First-principles data

Calculations on a complex of a Sn substitutional on Ga and interstitial F in GaN (charge 0, Cs symmetry, local vibrational mode: the 6th highest of 6, in a phonon gap) with r2SCAN yield a share of the mode's kinetic energy (on the defect's F) of 0.50, a share of the mode's kinetic energy (on a Ga 2.00 Å from the defect's F) of 0.10, a share of the mode's kinetic energy (on a Ga 2.01 Å from the defect's F) of 0.09, a share of the mode's kinetic energy (on a Sn 2.04 Å from the defect's F) of 0.03, a share of the mode's kinetic energy (on an N 2.42 Å from the defect's F) of 0.02 and an angle of the motion from the c axis (for the defect's F) of 24 degrees.